{"formula": "SnSiS2TeSe", "case": "sheet", "xc": "vdW-DF-C09", "density of states N(E) averaged over approximately EF ± 0.4 eV [states/eV per atom]": 0.196}
{"formula": "AgCuAl4", "sg": "Cmme", "xc": "DFT (PBE)", "density of states N(E) averaged over approximately EF ± 0.4 eV [states/eV per atom]": 0.342}